Relaxed structures from a DFT study of interstitial Mn in MgZnSe2 (P-4m2)

They can include metastable forms and reference structures, such as a clean host or a free molecule. Learned potentials proposed many of the starting structures, and made any amorphous part.

A periodic cell (12 Mg, 1 Mn, 24 Se and 12 Zn atoms, net moment 3 μB), relaxed in DD-RSH-CAM:
49
Lattice="-4.0806 -8.1612 -5.8158 4.0806 -8.1612 5.8158 -8.1612 4.0806 5.8158" pbc="T T T"
Zn -6.064 -5.919 -2.852
Zn -2.081 -5.881 -2.856
Mn -4.05 -7.57 -2.784
Se -2.102 -12.299 -1.577
Se -6.069 -8.405 -1.373
Se -2.074 -8.406 -1.36
Se -6.172 -3.948 -1.384
Se -1.979 -3.883 -1.43
Mg -8.153 -8.182 0.033
Mg -4.063 -4.122 -0.037
Mg -8.23 -4.017 0.067
Mg -4.079 -8.339 0.229
Se -0.021 -14.258 0.999
Se -0.026 -10.217 1.481
Se -8.145 -6.117 1.49
Se -4.048 -6.15 1.477
Se -0.029 -6.072 1.456
Se -4.082 -2.104 1.528
Se -0.016 -1.897 1.539
Se -4.076 -10.369 1.624
Se -8.192 -1.996 1.581
Zn -6.157 -10.252 2.941
Zn -10.163 -6.218 2.889
Zn -2.033 -6.166 2.904
Zn -6.08 -6.105 2.866
Zn -2.093 -2.19 2.949
Zn -6.123 -2.045 2.917
Zn -2.017 -10.179 2.957
Se 1.925 -8.182 4.201
Se -6.077 -8.146 4.234
Se -6.088 -12.329 4.262
Se -2.018 -8.153 4.332
Se -2.025 -4.182 4.334
Se -6.126 -4.094 4.304
Se -6.088 -0.005 4.325
Mg -8.17 -8.022 5.624
Mg -4.082 -8.191 5.804
Mg 0.016 -4.165 5.838
Mg -8.136 -4.067 5.841
Mg -4.079 -4.104 5.805
Mg -8.108 0.094 5.843
Mg 0.017 -8.21 5.855
Se -4.065 -6.145 7.295
Se -4.092 -2.074 7.326
Se 0.064 -6.182 7.354
Zn -6.127 -6.102 8.634
Zn -2.001 -6.178 8.665
Zn -6.153 -2.069 8.671
Mg -4.139 -4.136 11.353

A periodic cell (12 Mg, 1 Mn, 24 Se and 12 Zn atoms, charge -3, net moment 4 μB), relaxed in DD-RSH-CAM with forces of up to 0.12 eV/Å left:
49
Lattice="-4.0806 -8.1612 -5.8158 4.0806 -8.1612 5.8158 -8.1612 4.0806 5.8158" pbc="T T T"
Mn -4.1 -8.367 -3.051
Zn -6.404 -5.87 -2.829
Zn -2.174 -10.062 -2.741
Se -2.206 -4.196 -1.72
Se -6.215 -7.885 -1.463
Se -1.893 -12.267 -1.446
Se -6.138 -3.951 -1.386
Se -1.98 -7.706 -1.251
Mg -0.273 -3.97 -0.159
Mg -3.971 -12.298 0.032
Mg -4.111 -8.283 -0.039
Mg -8.221 -8.007 0.013
Mg -8.217 -4.094 0.022
Mg 0.044 -8.036 0.1
Mg -3.988 -4.006 0.057
Se -1.011 -1.91 1.024
Se -8.101 -1.96 1.438
Se -0.388 -14.212 1.498
Se -0.018 -10.125 1.505
Se -4.037 -6.169 1.503
Se 0.063 -5.916 1.506
Se -4.025 -10.243 1.561
Se -8.131 -6.081 1.633
Se -4.167 -2.102 1.681
Zn -10.089 -3.273 1.951
Zn -6.099 -10.179 2.867
Zn -1.99 -6.194 2.854
Zn -6.042 -6.102 2.899
Zn -6.173 -2.003 2.926
Zn -2.006 -10.162 2.977
Zn 1.971 -10.22 3.034
Zn -0.739 -2.411 3.648
Se -6.065 -12.275 4.13
Se 2.102 -8.058 4.202
Se -6.067 -8.171 4.325
Se -1.878 -8.149 4.344
Se -6.137 -4.07 4.35
Se -2.024 -4.328 4.438
Se -6.227 0.056 4.378
Mg -8.014 -12.19 5.738
Mg -3.977 -8.118 5.762
Mg -4.092 -4.051 5.819
Mg 0.219 -8.354 5.925
Mg -8.075 -8.137 5.905
Se -4.033 -1.959 7.245
Se -0.121 -6.201 7.281
Se -4.207 -6.107 7.29
Zn -2.156 -6.194 8.629
Zn -6.064 -1.949 8.692

A periodic cell (12 Mg, 1 Mn, 24 Se and 12 Zn atoms, charge -2, net moment 5 μB), relaxed in DD-RSH-CAM with forces of up to 0.11 eV/Å left:
49
Lattice="-4.0806 -8.1612 -5.8158 4.0806 -8.1612 5.8158 -8.1612 4.0806 5.8158" pbc="T T T"
Zn -6.271 -6.002 -3.031
Mn -3.669 -8.079 -2.69
Se -2.07 -4.119 -1.659
Se -1.918 -12.492 -1.648
Se -6.138 -8.127 -1.56
Se -6.054 -4.038 -1.57
Se -2.561 -9.43 -0.887
Mg -0.431 -8.047 -0.344
Mg -3.819 -11.849 -0.168
Mg -0.098 -4.124 -0.083
Mg -8.099 -4.026 -0.093
Mg -4.005 -4.048 -0.071
Mg -0.092 -12.234 -0.01
Mg -0.063 -0.057 0.017
Mg -4.332 -8.263 0.406
Se -7.75 -6.163 1.308
Se -7.946 -1.94 1.294
Se -0.021 -10.106 1.379
Se 0.061 -6.181 1.4
Se -0.091 -14.305 1.521
Se -3.933 -6.044 1.524
Se -0.093 -2.106 1.488
Se -4.101 -2.009 1.47
Se -4.251 -10.297 1.87
Zn -9.657 -4.9 2.203
Zn 1.944 -10.261 2.825
Zn -2.099 -2.124 2.846
Zn -1.981 -10.139 2.859
Zn -1.851 -6.028 2.883
Zn -6.116 -2.064 2.894
Zn -5.946 -6.086 2.963
Zn -6.308 -10.25 3.119
Zn -9.371 -2.429 3.363
Se -1.961 -8.08 4.248
Se 2.023 -8.296 4.278
Se -6.159 -4.078 4.336
Se -6.139 0.011 4.278
Se -6.187 -12.354 4.374
Se -6.144 -8.124 4.367
Se -1.957 -4.04 4.356
Mg -4.012 -8.065 5.715
Mg 0.03 -8.087 5.814
Mg -4.063 -4.106 5.757
Mg -4.135 -0.065 5.808
Se -0.08 -5.953 7.181
Se -4.11 -6.101 7.289
Se -4.063 -2.104 7.283
Zn -2.051 -6.119 8.643
Zn -6.128 -2.223 8.692

A periodic cell (12 Mg, 24 Se and 12 Zn atoms), relaxed in DD-RSH-CAM:
48
Lattice="-4.0806 -8.1612 -5.8158 4.0806 -8.1612 5.8158 -8.1612 4.0806 5.8158" pbc="T T T"
Zn -2.042 -10.167 -2.906
Zn -6.12 -6.081 -2.903
Zn -2.042 -6.089 -2.902
Se -2.043 -12.206 -1.503
Se -6.127 -8.126 -1.501
Se -2.046 -8.128 -1.502
Se -6.123 -4.035 -1.509
Se -2.045 -4.047 -1.505
Mg 0.001 -16.288 0.001
Mg -4.084 -12.203 0.005
Mg -0.005 -12.206 0.002
Mg -8.169 -8.129 0.004
Mg -4.089 -8.12 0.006
Mg -0.001 -8.12 0
Mg -8.161 -4.049 0.002
Mg -4.083 -4.041 0.003
Mg -0.006 -4.044 0.004
Se 0 -14.246 1.507
Se -4.08 -10.164 1.514
Se -0.008 -10.165 1.509
Se -8.161 -6.088 1.512
Se -4.081 -6.08 1.509
Se -0.004 -6.083 1.51
Se -8.162 -2.013 1.511
Se -4.082 -2 1.507
Se -0.002 -2.004 1.509
Zn -6.124 -10.166 2.912
Zn 2.035 -10.168 2.909
Zn -2.041 -10.145 2.918
Zn -6.119 -6.089 2.913
Zn -2.041 -6.085 2.916
Zn 2.035 -6.088 2.915
Zn -6.12 -2.008 2.91
Zn -2.042 -2.002 2.91
Se -6.12 -12.206 4.311
Se -6.129 -8.129 4.319
Se -2.039 -8.118 4.322
Se 2.041 -8.127 4.313
Se -6.121 -4.046 4.313
Se -2.041 -4.041 4.312
Se -6.127 0.034 4.311
Mg -4.085 -8.135 5.824
Mg 0.005 -8.122 5.821
Mg -4.08 -4.047 5.819
Se -4.086 -6.089 7.326
Se 0 -6.083 7.327
Se -4.087 -2.006 7.328
Zn -2.043 -6.087 8.727

A periodic cell (12 Mg, 1 Mn, 24 Se and 12 Zn atoms, charge -1, net moment 4 μB), relaxed in HSE06:
49
Lattice="-4.0806 -8.1612 -5.8158 4.0806 -8.1612 5.8158 -8.1612 4.0806 5.8158" pbc="T T T"
Zn -2.121 -10.277 -2.956
Zn -6.045 -6.151 -2.778
Se -2.079 -8.212 -1.673
Se -2.088 -12.271 -1.486
Se -2.02 -4.171 -1.491
Se -6.121 -4.095 -1.458
Se -5.971 -8.153 -1.389
Mg -8.095 -8.214 -0.009
Mg -8.173 -4.13 0.014
Mg -4.077 -4.059 0.003
Mg -0.037 -0.058 0.002
Mg -3.801 -8.223 0.207
Mg -0.343 -8.236 0.183
Se -4.359 -10.46 1.338
Se 0.262 -10.415 1.407
Se -0.009 -14.336 1.497
Se -8.233 -6.186 1.51
Se 0.025 -6.079 1.533
Se -4.273 -6.05 1.523
Se -8.146 -2.063 1.494
Se -0.08 -2.087 1.5
Se -4.102 -2.062 1.575
Mn -2.061 -11.082 2.155
Zn -2.086 -8.618 2.348
Zn -2.141 -5.989 2.756
Zn -10.198 -2.08 2.84
Zn -6.204 -10.353 2.881
Zn 2.021 -6.123 2.918
Zn -6.248 -6.08 2.967
Zn -6.154 -2.136 2.963
Zn -2.06 -1.931 2.974
Se -6.078 -8.256 4.186
Se -2.183 -4.015 4.215
Se -6.147 -12.325 4.336
Se 2.008 -8.199 4.296
Se -6.071 -0.051 4.29
Se -6.323 -4.11 4.419
Se -2.033 -7.668 4.635
Mg -8.095 -8.309 5.692
Mg -0.168 -4.338 5.688
Mg -4.179 -4.132 5.79
Mg -8.11 -0.027 5.793
Mg 0.04 -8.194 5.905
Mg -4.152 -8.147 5.854
Se -4.154 -2.094 7.325
Se 0.099 -6.174 7.431
Se -4.051 -6.117 7.391
Zn -1.984 -6.178 8.715
Zn -6.04 -6.203 8.793

A periodic cell (12 Mg, 1 Mn, 24 Se and 12 Zn atoms, charge +2, net moment 5 μB), relaxed in HSE06:
49
Lattice="-4.0806 -8.1612 -5.8158 4.0806 -8.1612 5.8158 -8.1612 4.0806 5.8158" pbc="T T T"
Zn -2.024 -10.2 -2.858
Zn -2.033 -6.134 -2.873
Zn -5.994 -6.003 -2.916
Se -2.021 -12.252 -1.521
Se -6.116 -8.16 -1.49
Se -2.06 -8.158 -1.496
Se -2.005 -4.064 -1.542
Se -6.142 -4.043 -1.507
Mg -4.066 -12.179 -0.075
Mg -4.054 -4.155 -0.086
Mg 0.002 -16.305 0.007
Mg -0.015 -8.178 0.007
Mg -8.171 -4.076 0.029
Mg -4.003 -8.175 0.104
Mg -0.075 -4.094 0.077
Mg -8.162 -8.161 0.207
Se 0.04 -14.266 1.512
Se -4.103 -10.244 1.532
Se -0.006 -10.206 1.514
Se -4.098 -6.093 1.526
Se 0.017 -6.142 1.52
Se -8.188 -2.023 1.509
Se -4.083 -2.044 1.5
Se 0.047 -2.026 1.518
Se -8.161 -6.078 1.565
Zn -6.125 -10.187 2.938
Zn -2.039 -10.195 2.872
Zn -6.119 -6.131 2.925
Zn -2.033 -6.139 2.863
Zn -6.248 -2.164 2.919
Zn -1.918 -2.163 2.909
Mn -4.082 -0.006 2.913
Se -6.111 -12.221 4.326
Se -6.12 -8.16 4.291
Se -2.091 -8.167 4.252
Se 2.092 -8.168 4.264
Se -6.125 -4.106 4.325
Se -2.056 -4.128 4.299
Se -6.122 0.001 4.325
Mg 0.001 -8.165 5.61
Mg -4.1 -8.162 5.797
Mg -8.142 -8.142 5.808
Mg -4.09 -4.079 5.822
Se -4.101 -6.13 7.309
Se -0.004 -6.128 7.316
Se -4.071 -2.086 7.371
Zn -6.137 -6.115 8.692
Zn -2.168 -5.997 8.727
Zn -6.118 -2.038 8.726

A periodic cell (12 Mg, 1 Mn, 24 Se and 12 Zn atoms, charge -1, net moment 4 μB), relaxed in DD-RSH-CAM with forces of up to 0.14 eV/Å left:
49
Lattice="-4.0806 -8.1612 -5.8158 4.0806 -8.1612 5.8158 -8.1612 4.0806 5.8158" pbc="T T T"
Zn -2.133 -10.278 -2.93
Zn -6.023 -6.268 -2.728
Se -2.084 -8.194 -1.656
Se -2.021 -4.16 -1.487
Se -2.105 -12.281 -1.449
Se -6.124 -4.204 -1.413
Se -5.948 -8.223 -1.326
Mg -8.096 -8.221 0.004
Mg -8.187 -4.129 0.031
Mg -4.069 -4.043 0.002
Mg -0.045 -0.053 -0.009
Mg -0.394 -8.242 0.236
Mg -3.747 -8.243 0.267
Se -4.335 -10.541 1.237
Se 0.271 -10.476 1.309
Se -0.031 -14.323 1.47
Se -8.247 -6.188 1.511
Se 0.033 -6.056 1.513
Se -4.28 -6.043 1.491
Se -0.08 -2.078 1.48
Se -8.15 -2.041 1.466
Se -4.132 -2.039 1.537
Mn -2.056 -11.15 2.212
Zn -2.067 -8.644 2.534
Zn -2.15 -5.936 2.715
Zn -6.137 -10.366 2.833
Zn -10.207 -2.063 2.83
Zn 2.026 -6.119 2.919
Zn -2.08 -1.919 2.933
Zn 2.071 -10.279 2.957
Zn -6.247 -6.051 2.96
Zn -6.167 -2.131 2.966
Se -5.999 -8.259 4.14
Se -2.258 -3.974 4.187
Se 1.992 -8.198 4.3
Se -6.058 -0.039 4.296
Se -6.143 -12.305 4.35
Se -6.362 -4.096 4.444
Se -1.994 -7.441 4.727
Mg -8.035 -8.356 5.592
Mg -0.255 -4.428 5.612
Mg -4.113 -8.116 5.843
Mg -4.217 -4.129 5.797
Mg -8.1 -0.014 5.774
Mg 0.048 -8.156 5.915
Se -4.134 -2.097 7.325
Se -4.067 -6.103 7.4
Se 0.137 -6.152 7.453
Zn -1.979 -6.157 8.717

A periodic cell (12 Mg, 1 Mn, 24 Se and 12 Zn atoms, charge +2, net moment 5 μB), relaxed in DD-RSH-CAM:
49
Lattice="-4.0806 -8.1612 -5.8158 4.0806 -8.1612 5.8158 -8.1612 4.0806 5.8158" pbc="T T T"
Zn -2.022 -10.199 -2.859
Zn -2.035 -6.131 -2.877
Zn -5.987 -5.992 -2.915
Se -2.022 -12.253 -1.51
Se -6.106 -8.161 -1.471
Se -2.055 -8.156 -1.487
Se -2.009 -4.064 -1.531
Se -6.139 -4.039 -1.492
Mg -4.064 -12.18 -0.072
Mg -4.053 -4.155 -0.081
Mg 0 -16.303 0.011
Mg -0.016 -8.181 0.011
Mg -8.173 -4.076 0.025
Mg -3.999 -8.175 0.1
Mg -0.075 -4.095 0.074
Mg -8.161 -8.163 0.21
Se 0.039 -14.262 1.498
Se -4.104 -10.242 1.518
Se -0.011 -10.211 1.503
Se -4.097 -6.096 1.513
Se 0.016 -6.141 1.508
Se -4.082 -2.052 1.481
Se -8.19 -2.023 1.495
Se 0.051 -2.029 1.502
Se -8.159 -6.077 1.551
Zn -6.124 -10.185 2.939
Zn -2.041 -10.193 2.873
Zn -6.118 -6.132 2.927
Zn -2.034 -6.14 2.865
Zn -6.256 -2.172 2.919
Zn -1.908 -2.172 2.909
Mn -4.081 -0.004 2.913
Se -6.116 -12.219 4.34
Se -6.118 -8.158 4.305
Se -2.09 -8.166 4.267
Se 2.093 -8.171 4.278
Se -6.127 -4.107 4.34
Se -2.053 -4.131 4.314
Se -6.13 0.002 4.343
Mg 0.002 -8.165 5.606
Mg -4.098 -8.16 5.798
Mg -8.142 -8.142 5.805
Mg -4.09 -4.079 5.819
Se -4.105 -6.129 7.295
Se -0.004 -6.12 7.298
Se -4.071 -2.088 7.357
Zn -6.139 -6.116 8.69
Zn -2.178 -5.987 8.725
Zn -6.118 -2.04 8.727
